DFT results

## Ir2PtNi (space group I-4m2), under biaxial strain of +0.75% in the (001) plane
DFT (PBEsol) results
density of states within about 0.2 eV of the Fermi level: 1.172 states/eV per atom
mean Fermi velocity: 3.388 10⁵ m/s
energy relative to the unstrained cell: 2.392 meV/atom
mean in-plane stress, positive in tension: 3.642 GPa